TM predicts that CrRh₂Sn (I4/mmm) (uniaxial strain ε = -2% along [110]) has a net moment of 0.00 μB/atom.
optB88-vdW gives Cu₂MnSiSe₄ (I4̄2m) a net moment of 0.62 μB/atom.
PBEsol predicts that TbGeBi (Cmcm) has a net moment of 1.95 μB/atom.
BLYP+SOC predicts that CoNi₅ (P4/mmm) has a net moment of 0.77 μB/atom.
PBEsol gives CoPd₃ (P4/mmm) ((001)-plane biaxial strain: +1%) a net moment of 0.74 μB/atom. Measurements on unstrained CoPd3 (phase not stated) find a saturation moment per atom of 0.85 μB (extrapolated to 0 K and infinite field, magnetic induction).
r2SCAN+D3(BJ)-ATM gives BaRu₂Sn (R3̄m) a net moment of 0.38 μB/atom.
HSE06 gives Mn₂IrIn (F4̄3m) (remark: not the ground state) a net moment of 2.11 μB/atom.
HSE06 predicts that Na₂MnGeS₄ (I4̄) has a net moment of 0.00 μB/atom.
rev-vdW-DF2 gives Sr₂CaRuO₆ (I4/m) a net moment of 0.20 μB/atom.
rVV10 gives VSeCl (C2/m) a net moment of 0.14 μB/atom.
r²SCAN predicts that RuTaO₄ (I4₁md) has a net moment of 0.17 μB/atom.
PBEsol+SOC predicts that MnPd₂Cu (Fm3̄m) has a net moment of 1.13 μB/atom.
r²SCAN gives KErS2 (R-3m) (remark: not the ground state) a net moment of 0.75 μB/atom.
HSE06 predicts that Mn₂PdGe (P4/mmm) has a net moment of 2.12 μB/atom.
optB86b-vdW gives CdMnSn (P4/nmm) (remark: not the ground state) a net moment of 0.00 μB/atom.
r2SCAN+rVV10 predicts that Mn₂Fe₂Ni (I4mm) (+1% [001] uniaxial strain, lateral dimensions fixed) has a net moment of 2.77 μB/atom.